DFT results

compound	space group	case	theory	remark	result
monoclinic Ni<sub>6</sub>Sc<sub>2</sub>Si	C2/m	-	DFT-HSE06	-	near-Fermi-level density of states (DOS, window half-width ≈ 0.2 eV) 0.326 states/eV per atom
Ca2ScPd3	P4/mmm	(101) surface, 9.6 Å film	BEEF-vdW	-	near-Fermi-level density of states (DOS, window half-width ≈ 0.2 eV) 0.614 states/eV per atom
tetragonal Ge<sub>2</sub>Hf<sub>3</sub>(101) slab	P4/mbm	8.1 Å film	DFT-HSE06	-	near-Fermi-level density of states (DOS, window half-width ≈ 0.2 eV) 0.529 states/eV per atom
orthorhombic Fe<sub>2</sub>Mn<sub>5</sub>Ni<sub>3</sub>(110) slab	Cmmm	4.6 Å film	DFT-PBEsol	doubtful	near-Fermi-level density of states (DOS, window half-width ≈ 0.2 eV) 0.923 states/eV per atom; spin polarization around the Fermi energy 6.25 %; maximum local spin moment 3.618 μB
Nb4VC5	C2/m	-	DFT-PBEsol	-	near-Fermi-level density of states (DOS, window half-width ≈ 0.2 eV) 0.392 states/eV per atom; Voigt–Reuss–Hill shear modulus 210.6 GPa; Hill Young's modulus E<sub>H</sub> 516.1 GPa; ν<sub>H</sub> 0.225; polycrystalline longitudinal sound velocity 8.867 km s⁻¹; transverse wave speed c<sub>T</sub> in a polycrystalline solid 5.281 km s⁻¹
Hf2InN	R3m	(11-20) surface, 6.4 Å film	r2SCAN+SOC	-	near-Fermi-level density of states (DOS, window half-width ≈ 0.2 eV) 0.487 states/eV per atom
rhombohedral AlSr(11-20) slab	R-3m	6.7 Å film	DFT-r2SCAN	-	near-Fermi-level density of states (DOS, window half-width ≈ 0.2 eV) 0.762 states/eV per atom
BiRb<sub>3</sub>	-	(110) slab, about 10 Å thick	PBEsol+D3(BJ)	-	near-Fermi-level density of states (DOS, window half-width ≈ 0.2 eV) 0.939 states/eV per atom
Sn<sub>3</sub>Yb	-	(111) slab, about 11 Å thick, with In for the outermost Sn	MVS	-	near-Fermi-level density of states (DOS, window half-width ≈ 0.2 eV) 0.549 states/eV per atom
monoclinic CGeSi	Cm	-	optB88-vdW	-	near-Fermi-level density of states (DOS, window half-width ≈ 0.2 eV) 0.094 states/eV per atom
hexagonal Pd<sub>2</sub>Sc<sub>3</sub>Zn<sub>3</sub>	P-62m	-	HISS+SOC	-	near-Fermi-level density of states (DOS, window half-width ≈ 0.2 eV) 0.433 states/eV per atom
CrIr	P4/mmm	(110) surface, 16.8 Å film	TASK	doubtful: the cells may be in different spin or electronic states, so their differences needn't come from the stated change	near-Fermi-level density of states (DOS, window half-width ≈ 0.2 eV) 0.858 states/eV per atom
tetragonal Al<sub>2</sub>CuPt<sub>3</sub>(110) slab	P4/mmm	4.0 Å film	TASK	doubtful	near-Fermi-level density of states (DOS, window half-width ≈ 0.2 eV) 0.274 states/eV per atom
monoclinic CrS<sub>5</sub>SeTa<sub>2</sub>	Cm	ultrathin sheet, 1 layer	rVV10	-	near-Fermi-level density of states (DOS, window half-width ≈ 0.2 eV) 0.473 states/eV per atom; spin polarization around the Fermi energy -95.61 %; maximum local spin moment 1.744 μB
Ba<sub>3</sub>In<sub>2</sub>Pd<sub>7</sub>	-	(100) slab, about 14 Å thick (on the ordered crystal's own axes), with Ga for the outermost In	v2-sregTM	doubtful: a label or description may not fit the structure that was computed	near-Fermi-level density of states (DOS, window half-width ≈ 0.2 eV) 0.465 states/eV per atom
monoclinic C<sub>2</sub>N<sub>3</sub>Ti<sub>3</sub>Zr<sub>2</sub>	C2/m	-	DFT-r2SCAN	-	near-Fermi-level density of states (DOS, window half-width ≈ 0.2 eV) 0.320 states/eV per atom
lanthanum monosilicide	-	(001) slab, about 12 Å thick, with Y for the outermost La	DFT-PBEsol	-	near-Fermi-level density of states (DOS, window half-width ≈ 0.2 eV) 0.932 states/eV per atom
AsAuTe	-	(010) slab, about 8 Å thick (on the ordered crystal's own axes), with Sb for the outermost As	HSE03	-	near-Fermi-level density of states (DOS, window half-width ≈ 0.2 eV) 0.321 states/eV per atom
monoclinic BaBi<sub>2</sub>In<sub>3</sub>(001) slab	C2/m	7.9 Å film	v2-sregTM	doubtful	near-Fermi-level density of states (DOS, window half-width ≈ 0.2 eV) 0.383 states/eV per atom
CaMgAu2	P4/mmm	(110) surface, 12.1 Å film	HISS+SOC	doubtful	near-Fermi-level density of states (DOS, window half-width ≈ 0.2 eV) 0.450 states/eV per atom
tetragonal Ga<sub>2</sub>Rh<sub>2</sub>Sr(100) slab	P4/nmm	8.7 Å film	optB88-vdW	doubtful	near-Fermi-level density of states (DOS, window half-width ≈ 0.2 eV) 0.438 states/eV per atom
Heusler Cu<sub>2</sub>GaSc	-	-	TASK	-	near-Fermi-level density of states (DOS, window half-width ≈ 0.2 eV) 0.292 states/eV per atom; ⟨v<sub>F</sub>⟩ 6.889 10⁵ m/s
tetragonal Mg<sub>3</sub>RuSc<sub>4</sub>(110) slab	P4/mmm	6.8 Å film	DFT-r2SCAN	-	near-Fermi-level density of states (DOS, window half-width ≈ 0.2 eV) 1.081 states/eV per atom
tetragonal AgCs<sub>2</sub>F<sub>4</sub>(001) slab	I4/mmm	14.4 Å film	optPBE-vdW	-	near-Fermi-level density of states (DOS, window half-width ≈ 0.2 eV) 0.464 states/eV per atom